CF3CF2CH2⁺ (isomerized) + OH + 2e⁻ channel in electron-impact ionization of gas-phase C2F5CH2OH, parent molecule: 2,2,3,3,3-pentafluoro-1-propanol / ωB97M-V//ωB97X-D3(BJ) / thermochemical onset at 0 K: 12.03 eV
gas-phase dissociative electron attachment e⁻ + Mg(vinyl)2 → Mg(vinyl) + C2H3⁻ / PBE0-D3(BJ)//ωB97X-D3(BJ) (remark: not checked against measurements) / thermochemical onset at 0 K: 2.36 eV
the gas-phase dissociative ionization e⁻ + CFI → CI⁺ + F + 2 e⁻ / PBE0-D3(BJ)//ωB97X-D3(BJ) / thermochemical onset at 0 K: 13.62 eV
gas-phase dissociative electron attachment e⁻ + Al(NEt2)3 → Al(NEt2)2⁻ + NEt2 / B2GP-PLYP-D3(BJ)//ωB97X-D3(BJ) (remark: not checked against measurements) / thermochemical onset at 0 K: 2.86 eV
gas-phase dissociative electron attachment e⁻ + BH(OiPr) → BH + OiPr⁻ / B2GP-PLYP-D3(BJ)//ωB97X-D3(BJ) (remark: not checked against measurements) / thermochemical onset at 0 K: 3.52 eV
electron-induced cleavage of a free MoF4(OH) molecule into neutral MoF4, the OH⁺ fragment ion and 2 outgoing electrons / ωB97M-V//ωB97X-D3(BJ) (remark: not checked against measurements) / thermochemical onset at 0 K: 16.25 eV
gas-phase ion-pair formation e⁻ + SiH(OMe)2 → Si(OMe)2⁺ + H⁻ + e⁻ / r2SCAN-D4//ωB97X-D3(BJ) (remark: not checked against measurements) / thermochemical onset at 0 K: 9.52 eV
the gas-phase ion-pair formation e⁻ + WF5(NHMe) → WF5⁻ + NHMe⁺ (rearranged) + e⁻ / B2GP-PLYP-D3(BJ)//ωB97X-D3(BJ) (remark: not checked against measurements) / thermochemical onset at 0 K: 7.11 eV